DFT results

We ran r²SCAN on an O atom (bonded to 3 In and 1 Zn; 2.70 Å from the defect) at an O vacancy holding one H (charge -1; as H on metal; the missing O was bonded to 2 In and 1 Zn; nearest metals In at 1.7 Å, In at 2.1 Å, Zn at 2.1 Å, In at 3.4 Å and In at 3.5 Å) in amorphous multicomponent oxide with In, Ga and Zn cations in a mole ratio of 4:2:3 (remark: not checked against measurements; a learned potential made the glass; metals trap two of the electrons, and in HSE06 such forms are almost never as stable as charge +1; without the cell's charged background, about 0.2 eV higher per unit of positive charge; with the core hole its sign may differ) and found that its initial-state ΔBE(O 1s) vs. the O mean in the defect-free film is -0.03 eV and its O 1s binding energy shift in the initial-state approximation, relative to the same atom without the defect is -0.05 eV.